First-principles data

| Formula | Space group | Method | Result |
|---|---|---|---|
| CsKLa₂Th₂Ti₂O₁₂ | Pmma | DFT-r2SCAN | bulk modulus 66 GPa |
| CaIr2Ge2 | I4/mmm | DFT-r2SCAN | mean energy of a set of vacancies 1.71 eV |